With r2SCAN, we obtain for cleavage on the (10-10) plane of Ni₂Al₃ in #164 (Ni2Al3-type structure) (remark: this method missed its lab check; leaves out plastic flow and lattice trapping) a minimum Griffith mode-I fracture toughness over crack-front directions of 0.97 MPa m^0.5 and a mode I critical stress intensity factor from the Griffith criterion, maximized over crack-front directions of 1.00 MPa m^0.5.
Calculations on cleavage on the (100) plane of CuAu in #123 (L1_0 ordered structure) with r2SCAN (remark: this method missed its lab check; leaves out plastic flow and lattice trapping) yield a minimum Griffith mode-I fracture toughness over crack-front directions of 0.447 MPa m^0.5 and a mode I critical stress intensity factor from the Griffith criterion, maximized over crack-front directions of 0.512 MPa m^0.5.